When Rb5KSOTe in #99 is calculated with r2SCAN (remark: doubtful), the hole effective mass (harmonic mean over directions) is 2.534 m0.

We ran BEEF-vdW on AlAuTi in F$\bar{4}$3m (remark: doubtful) and found that its hole effective mass (harmonic mean over directions) is 1.862 m0.